Simulation summary

According to DFT-PBEsol, Ru_3/CH3–Si(111) (one CH3 on each top-layer Si atom) (prior to any reaction with the substrate) (remark: the same calculation in r2SCAN+rVV10 missed its lab check; may include a change of the surface itself; an atom lies within the surface; the lowest form lies wholly beneath the top layer; the two forms lie at unlike depths, so it's no preference of shape; the flat form isn't level) has a flat-lying to heaped or upright conversion energy of 11.15 eV.
According to rev-vdW-DF2, a 2-atom Pd cluster on α-cristobalite SiO2(101) with 4.9 F per nm² (unreacted with the surface) (remark: the same calculation in r2SCAN+rVV10 missed its lab check) has a flat-lying to heaped or upright conversion energy of 0.34 eV.